Calculated properties

Crystal	Case	Theory	Maximum local spin moment [μB]	Strain energy [meV/atom]	Average in-plane stress (tensile positive) [GPa]
tetragonal copper nitroprusside (FeCuC<sub>5</sub>N<sub>6</sub>O)	+2.4% biaxial strain in (001), no Poisson relaxation	GGA-PBEsol	0.665	11.82	3.820